First-principles data

At the HSE06 level, HgSnSeTe (space group Amm2, orthorhombic) (remark: doubtful: it includes the strain energy of another functional's geometry) shows an enthalpy of formation of -0.13 eV atom⁻¹. According to SevenNet-l3i5 (machine-learned potential), MoPtCo (space group Cmmm) has an enthalpy of formation of -0.12 eV atom⁻¹. At the SevenNet-l3i5 (machine-learned potential) level, intermetallic Ti7Cr6 (space group R-3m, rhombohedral) shows an enthalpy of formation of -0.08 eV atom⁻¹. At the AM05 level, CaLa2TiO6 (space group R-3) (remark: doubtful: it includes the strain energy of another functional's geometry) shows an enthalpy of formation of -3.24 eV atom⁻¹. At the MS0 level, Lu2GeBr2 (space group P-3m1, trigonal) (remark: doubtful: it includes the strain energy of another functional's geometry) shows an enthalpy of formation of -1.46 eV atom⁻¹. According to LDA, SrMg5Ge2O (space group Cm) (remark: doubtful: it includes the strain energy of another functional's geometry) has an enthalpy of formation of -0.73 eV atom⁻¹. According to PET-OMat-S (machine-learned potential), intermetallic Mg2HfAu2Ga2 (space group R-3m, rhombohedral) has an enthalpy of formation of -0.43 eV atom⁻¹. According to PBEsol, vanadium nitride (V8N) (space group P42/mnm, tetragonal) has an enthalpy of formation of -0.38 eV atom⁻¹.